DFT results

* (001) CrB-type vanadium monoboride surface, 4.5 Å thick film: r²SCAN work function 4.17 eV